| compound | symmetry | case | theory | E$_f$ [eV/atom] | lab value |
|---|---|---|---|---|---|
| Ag1 In2 N4 P1 | Pmn2$_1$ | - | r²SCAN | -0.2 | - |
| TiTa5Re10N24 | C2/m | - | r²SCAN | -0.5 | - |
| In2 Se5 | P2$_1$/m | - | r²SCAN+rVV10 | -0.4 | - |
| Ca2 Ge3 Li1 | Fmmm | - | PBEsol | -0.6 | - |
| Hf29TiO32N18 | Cm | - | r²SCAN | -3.0 | - |
| Ga4 Hf10 Sn3 | P31m | no spin | r²SCAN | -0.5 | - |
| Al19 S20 Te10 V1 | P1 | - | r²SCAN+rVV10 | -1.0 | - |
| Ba8Cu6I2O15 | Fm-3m | - | r²SCAN+U | -1.9 | - |
| V$_2$O$_5$ (vanadium pentoxide) | P4$_2$/m | - | r²SCAN+U+rVV10 | -2.2 | V2O5 (orthorhombic, Pmmn): formation enthalpy = -1551 kJ/mol (298 K) |
| LaPd5Al2 | I4/mmm | - | r²SCAN | -0.9 | - |
| Ag1 Hf4 Hg2 N2 | P2/m | - | r²SCAN | -0.9 | - |
| Cu3 Se2 Ta1 Te2 | F-43m | - | r²SCAN+rVV10 | -0.4 | - |
| C2 Ti1 Zr1 | R-3m | - | r²SCAN | -0.9 | - |
| Al3 C4 La1 Si1 | C2/m | - | revTPSS | -0.3 | - |
| C2 Ir2 Ti3 | R-3m | - | r²SCAN | -0.7 | - |
| Mo2 O8 Sm1 Tl1 | P4/nnc | - | r²SCAN | -2.4 | - |
| GaVI2Br | Cmcm | - | r²SCAN+rVV10 | -0.7 | - |
| Bi1 Ga1 S3 | Cm | - | r²SCAN+rVV10 | -0.6 | - |
| F6 Li2 V1 | R-3 | - | r²SCAN+rVV10 | -3.2 | - |
| In1 O2 Rb1 | C2/c | - | r²SCAN | -1.5 | - |
| LiBaH3 | Pm-3m | - | r²SCAN | -0.6 | - |
| As5 Au2 Cs1 Ge2 La8 Te2 | R-3m | - | r²SCAN+rVV10 | -1.5 | - |
| In2 S6 Ta3 | P-62m | - | r²SCAN+rVV10 | -1.0 | - |
| As6 Fe12 Na1 | P-31m | - | r²SCAN | -0.1 | - |
| Ti2Si | I4/mcm | - | PBEsol | -0.7 | - |
| Te3 Th1 Tl2 | Fddd | - | r²SCAN+rVV10 | -0.9 | - |
| Ba8 Hf3 O24 Ta4 | P-3m1 | - | r²SCAN | -3.4 | - |
| Cu16 O32 Ta1 Y7 | C2 | - | r²SCANh | -1.9 | - |
| La2 N1 Sc1 Si1 Sn1 Zr1 | C2/m | - | r²SCAN | -1.2 | - |
| Ca1 Cu12 Se24 Si6 Sr5 | C2 | - | LDA | -0.7 | - |
| B4 C1 K1 N3 | Cmcm | - | r²SCAN | -1.0 | - |
| Ge1 Lu7 Nb7 O32 W1 | P1 | - | r²SCAN | -3.2 | - |